Simulation summary

Q: What does RPBE give for a dangling bond on an N atom bonded to two Si, near Si3N4/polar-GaN interfaces (3.3 Å into the amorphous Si3N4 from interface 2, the N face, (000-1), of GaN against Si3N4, total charge 0, reaction: N-H → bare N + H on a nearby anion) (remark: one path at one site in one model; not checked against measurements)?
A: The energy of the transition state relative to the neutral passivated site alone is 1.93 eV and the energy of the final state relative to the neutral passivated site alone is 1.57 eV.